formula; space group; system; theory; remark; result
Si–Ge bond cleavage in SiH3-GeH3 (a cluster model of SiGe) by F⁻ in aqueous solution; -; 3 additional explicit water molecules, 1 M etchant, associative mechanism; ωB97M-V/C-PCM//B3LYP-D4; this method missed its lab check; Gibbs free energy of the product complex relative to the separated reactants at 25 °C -26.9 kJ/mol
Al-terminated γ-TiAl(110) with one Al atom replaced by Ta at a depth of 2.7 Å; -; orientation given in four-atom-cell notation; RPBE on rescaled rev-vdW-DF2 geometries; the same calculation in rev-vdW-DF2 missed its lab check on pure metals; "Ta_Al defect formation energy with chemical potentials from solid Ta and solid Al 1.08 eV; energy change on moving the impurity to this site from an equivalent site 5.5 Å below the surface 0.08 eV"
hydroxylated m-ZrO2(-111) with 4.5 bridging OH/nm²; -; band of the O-H stretch of OH bonded to two Zr (6 modes per cell), 1.3 nm² per periodic cell; r2SCAN+rVV10; such values missed their lab check in r2SCAN+rVV10; "mean harmonic wavenumber weighted by IR intensity 3764 cm^-1; anharmonic frequency (Morse estimate) 3576 cm^-1; harmonic wavenumber after deuteration (H → D) 2739 cm^-1"
amorphous mixed oxide of indium, gallium and zinc in the atomic proportions 1:1:2; -; "H that isn't a hydroxyl's at interstitial H (charge 0; with a neutral H atom or a hole on O)"; DFT-r2SCAN; "a learned potential made the glass; such forms are almost never the stable ones; some sites aren't minima in HSE06; most sites ionize in HSE06"; "average isotropic ¹H hyperfine coupling constant over 10 sites 758 MHz; minimum isotropic ¹H hyperfine coupling constant over 10 sites 248 MHz; max. a_iso(¹H) over 10 sites 1076 MHz; standard deviation (1σ) of the ¹H isotropic hyperfine coupling constant over 10 sites 236 MHz; isotropic ¹H hyperfine coupling (mean over the 3 sites where it's bonded to 1 Zn) 1011 MHz; isotropic ¹H hyperfine coupling (mean over the 4 sites where it's bonded to 2 Zn) 702 MHz"
e + AsCl2(SH) → Cl + AsCl(SH)+ + 2e (dissociative ionization, gas phase); -; -; CCSD(T)//ωB97X-D3(BJ); not checked against measurements; thermochemical reaction threshold ΔE(0 K) 11.04 eV
As + Xe system (two neutral atoms in free space); -; most stable electronic state found; scalar-relativistic r2SCAN; -; "HOMO eigenvalue at an interatomic distance of 0.3 Å -3.09 eV; HOMO eigenvalue at an interatomic distance of 0.35 Å -1.92 eV; HOMO eigenvalue at an interatomic distance of 0.4 Å -2.61 eV; HOMO eigenvalue at an interatomic distance of 0.45 Å -3.87 eV; HOMO eigenvalue at an interatomic distance of 0.5 Å -2.92 eV; HOMO eigenvalue at an interatomic distance of 0.6 Å -3.77 eV"
the gas-phase reaction In(NMe2)2 → In(NMe2) + NMe2; -; -; a collision-limit estimate on ωB97M-V//PBE0-D3(BJ); not checked against measurements; maximum possible log10 k∞ at 200 °C, k∞ in s⁻¹ 12.0
Si-N cleavage reaction in silicon nitride wet etching by aqueous H2F3⁻ (model cluster Si(OH)3-NH2); -; 3 additional explicit water molecules, 1 M etchant, associative mechanism; DLPNO-CCSD(T)/CBS//B3LYP-D4 plus ωB97M-V/SMD solvation; "this method missed its lab check; the change with temperature is unreliable; ωB97M-V's Si-N barriers are far below those from measured etch rates"; log10 of the per-bond transition state theory rate in s⁻¹ at 80 °C in 1 M etchant 7.7
3C-silicon carbide; F-43m; Ni interstitial defect, zero net charge; PBEsol (partly with r2SCAN force constants) + T-matrix and Boltzmann transport; "the same calculation in r2SCAN missed its lab check; may not be converged in the phonon mesh"; "critical defect density nc for a 10% loss of lattice thermal conductivity (LTC) at 300 K 2.5e+18 cm^-3; critical defect density nc for a 50% loss of lattice thermal conductivity (LTC) at 300 K 7e+19 cm^-3"
O + S system (two neutral atoms in free space); -; lowest electronic state found, relative to the separated-atom limit; scalar-relativistic PBE0; not checked against measurements; "interaction energy at a separation of 0.8 Å 65.94 eV; interaction energy at a separation of 0.9 Å 32.72 eV; interaction energy at a separation of 1 Å 14.07 eV; interaction energy at a separation of 1.1 Å 3.818 eV; interaction energy at a separation of 1.2 Å -1.607 eV; interaction energy at a separation of 1.3 Å -4.261 eV"
N-doped Pca2₁ ZrO2 with N substituting on 3.12% of the anion sublattice and compensating O vacancies on 1.56% of O sites; -; Zr32O61N2 cell at its equilibrium lattice parameters; DFT (LDA); not checked against measurements; "a lattice parameter 5.208 Å; b 5.020 Å; c-axis lattice constant 5.051 Å"
barium; Cmcm; r2SCAN-relaxed structure, a < c < b; LAK; "the structure isn't fully relaxed; the lattice has imaginary phonons at 295 K in one or more functionals"; areal ballistic conductance for transport normal to the (111) plane 0.226 ×10¹⁵ S/m²
B82-Zr2Al; P63/mmc; r2SCAN structure; HSE06 + Boltzmann transport with a constant mean free path; "the same calculation in r2SCAN missed its lab check; a component's sign depends on the scattering that is assumed"; "ordinary Hall coefficient for B ∥ a and ωcτ ≪ 1 at 295 K (RH < 0 for electrons) 0.347 ×10⁻¹⁰ m³/C; weak-field ordinary Hall constant at 295 K for a c-axis field (positive if hole-like) 3.69 ×10⁻¹⁰ m³/C; direction-averaged ordinary low-field Hall coefficient RH at 295 K (negative for electrons) 1.46 ×10⁻¹⁰ m³/C"
low-density a-InGaZnO4 model with ρ = 5.53 g·cm⁻³; -; "O atom (bonded to 2 Ga and 1 Zn; 2.57 Å from the defect) at an O vacancy holding one H (charge +1; as H on metal; the missing O was bonded to 1 Ga and 2 Zn; nearest metals Ga at 1.7 Å, Zn at 2.0 Å, Ga at 3.0 Å, Zn at 3.1 Å and Ga at 3.7 Å)"; DFT-r2SCAN; "not checked against measurements; a learned potential made the glass; without the cell's charged background, about 0.2 eV higher per unit of positive charge; with the core hole its sign may differ"; "initial-state O 1s binding energy relative to the average for oxygen in the defect-free film 0.00 eV; initial-state O 1s core-level shift (CLS) from the same atom's binding energy in the pristine structure 0.02 eV"
zinc-blende SiGe; -; H interstitial defect next to C incorporated on the Si sublattice, an ordered alloy, charge 0, spin 1/2, about C3v symmetry, nucleus: Ge with 4 Si at 2.39 to 2.40 Å, 7.54 Å from the atom with the most spin, mean of 3 alike; PBEsol on HSE06 geometries; the isotropic part lacks core polarization; "isotropic ⁷³Ge hyperfine constant -3.27 MHz; ⁷³Ge axial hyperfine parameter b (defined by A∥ = a + 2b) -0.36 MHz"
clean (0001)-oriented α-Al2O3 surface; -; "surface Al atom (bonded to 3 O, and to Cl of the adsorbate; 0.5 Å above the adsorbate-free surface's top heavy atom) beside reacted SiH3Cl (split into SiH3 (on O) and Cl (on Al)), areal coverage of 0.73 per square nanometer"; r2SCAN on r2SCAN+rVV10 geometries; other products may be lower; "ground-state q_Bader(Al) 2.47 e; Q_Bader of Al (final state, incl. core-hole charge) 2.90 e"
o-HfO2 (Pca21) with 6.25 cation % Y filled layer by layer into adjacent cation planes stacked along [001] and compensating vacancies at 1.56% of the O positions; -; Hf30Y2O63 cell at its equilibrium lattice parameters; DFT-r2SCAN; not checked against measurements; average high-frequency dielectric constant ε∞ 4.65
non-crystalline In-Zn oxide of metal composition In:Zn = 1:3; -; "Zn atom (neighbours O at 1.97, 1.97 and 2.07 Å; H at 1.61 Å; nearest metal Zn at 2.63 Å; 1.61 Å from the defect) at interstitial H (charge -1; as H on metal; nearest metals Zn at 1.6 Å, Zn at 1.7 Å, In at 2.7 Å, Zn at 2.7 Å and In at 2.8 Å)"; DFT-r2SCAN; "such values missed their lab check; a learned potential made the glass; usually not the lowest form at this charge"; "QCC C_Q for Zn-67 16.7 MHz; electric field gradient asymmetry parameter 0.25"
zirconium nitride; Fm-3m; isolated 0.92 nm thick (100) slab, [011] transport, 4 ML slab, 300 K; DFT-r2SCAN; not checked against measurements; "ballistic conductance per unit width for a Fermi level shift of -0.2 eV 11.1 G₀/nm; ballistic conductance per unit width for a Fermi level shift of -0.1 eV 12.0 G₀/nm; ballistic conductance per unit width for a Fermi level shift of +0.1 eV 13.2 G₀/nm; ballistic conductance per unit width for a Fermi level shift of +0.2 eV 13.9 G₀/nm"
amorphous TiO2 with 4.1 OH per 100 Å² of surface; -; reaction Hf(NO3)4 → Hf(NO3)3* + NO3*, in-plane cell area 1.46 nm²; r2SCAN+rVV10; "this method missed its lab check on barriers; a lower path may exist; one patch of a glass that a learned potential made"; "reaction barrier from the adsorbed state 0.74 eV; TS energy relative to separated reactants -1.08 eV"
dissociative electron attachment to gas-phase PBr yielding Br⁻ and P; -; -; CCSD(T)//ωB97X-D3(BJ); not checked against measurements; thermochemical reaction threshold ΔE(0 K) -0.66 eV
gas-phase dissociative ionization e⁻ + SnCl3(OMe) → SnCl3⁺ + OCH3 + 2 e⁻; -; -; r2SCAN-D4//ωB97X-D3(BJ); not checked against measurements; thermochemical reaction threshold ΔE(0 K) 11.56 eV
non-crystalline In-Zn oxide of metal composition In:Zn = 1:2; -; "Zn atom (neighbours O at 1.89, 1.96 and 1.99 Å; H at 1.76 Å; nearest metal Zn at 2.86 Å; 1.76 Å from the defect) at an O vacancy holding one H (charge +1; as H on metal; the missing O was bonded to 1 In and 2 Zn; nearest metals Zn at 1.9 Å, In at 2.0 Å, Zn at 2.0 Å, In at 3.2 Å and Zn at 3.3 Å)"; DFT-r2SCAN; "such values missed their lab check; a learned potential made the glass"; "QCC C_Q for Zn-67 17.8 MHz; electric field gradient asymmetry parameter 0.42"
amorphous mixed oxide of indium, gallium and zinc in the atomic proportions 2:1:3; -; "O atom (bonded to 3 In and 1 Zn; 2.89 Å from the defect) at an O vacancy (charge +2; the missing O was bonded to 1 In, 1 Ga and 2 Zn; nearest metals Zn at 1.8 Å, In at 2.1 Å, Zn at 2.5 Å, Ga at 2.7 Å and Zn at 3.1 Å)"; HSE06 on r2SCAN geometries; "such values missed their lab check; a learned potential made the glass; includes a lasting rearrangement of the glass"; ¹⁷O quadrupole coupling C_Q (eQV_zz/h) -2.35 MHz
P21/c monoclinic phase of ZrO2 with Be dopants at 3.12% of cation sites and charge-neutralizing O vacancies at 1.56% of sites; -; film constrained in plane to the (001) net of the polar phase, biaxially strained by +2%, own lowest-energy orientation, alloy modeled by one Zr31BeO63 SQS; DFT-PBEsol; not checked against measurements; "shortest edge length of the pseudo-cubic unit cell 5.124 Å; length of the middle pseudocubic axis 5.170 Å; largest of the three pseudocubic cell lengths 5.358 Å"
clean bixbyite In2O3(111); -; top In atom (originally bonded to 5 O) carrying 3 Cl and 2 CO (the surface has 3 H on its O atoms), 1.78 nm² slab cell; r2SCAN+rVV10; a state may be metastable; "Bader atomic charge of In 1.78 e; total ligand charge from Bader analysis -1.90 e; outward relaxation of the In atom 2.75 Å; shortest In-surface bond distance, d_min 2.01 Å; number of surface bonds retained by the In atom 1"
amorphous mixed oxide of indium, gallium and zinc in the atomic proportions 3:1:1; -; "O atom (bonded to 2 In and 1 Ga; 2.70 Å from the defect) at interstitial H (charge -1; as H on metal; nearest metals Ga at 1.6 Å, Ga at 2.1 Å, Ga at 3.1 Å, In at 3.2 Å and In at 3.2 Å)"; LAK on r2SCAN geometries; "such values missed their lab check; a learned potential made the glass; usually not the lowest form at this charge"; ¹⁷O quadrupole coupling C_Q (eQV_zz/h) 4.31 MHz
low-cristobalite SiO2(101) (single-silanol coverage: 4.9 nm⁻²); -; "band of the antisymmetric Mo-Cl stretch of Cl bonded to Mo (the higher in wavenumber of 2 such; one mode per cell) at the reacting site before the step O-MoCl4* + H2O + H2O → O-MoCl3(OH)* + HCl + H2O (earlier: MoCl5 binds at O-H and loses Cl as HCl), 1.6 nm² per periodic cell"; r2SCAN+rVV10; not checked against measurements; IIR per cell (E ⊥ surface) 0.3 km/mol
wurtzite gallium nitride; -; Ru incorporated on the Ga sublattice; DFT-HSE06; "less sure for a partly filled d or f shell; a lower state may be missing; the host's gap may be too narrow"; "(+/2+) thermodynamic transition level above the valence band edge 0.49 eV; (+/2+) thermodynamic transition level below the conduction band edge 2.72 eV; (0/+) thermodynamic transition level above the valence band edge 2.46 eV; donor ionization energy (0/+) 0.75 eV; acceptor ionization energy (−/0) 2.92 eV; (−/0) thermodynamic transition level below the conduction band edge 0.30 eV"
gas-phase dissociative electron attachment e⁻ + Hf(OMe)4(AsH3) → Hf(OMe)3(AsH3)⁻ (rearranged) + OCH3; -; -; PBE0-D3(BJ)//ωB97X-D3(BJ); not checked against measurements; thermochemical reaction threshold ΔE(0 K) 4.27 eV
reaction H2* + F* → HF* + H* on Si-terminated C49-TiSi2(021) (axes a < c < b); -; -; rev-vdW-DF2; this method missed its lab check; barrier height from the separately adsorbed reactants 1.18 eV
reaction Mo((CH3)3CN)2* → Mo(CH3C(CH2)(CH3)N)((CH3)3CN)* + H* on Mo/N-terminated β-Mo2N(001); -; -; r2SCAN+rVV10//rev-vdW-DF2; "this method puts whole depositions too far uphill; the program warned about an electronic state"; energy change of the surface reaction, each species adsorbed on its own 0.04 eV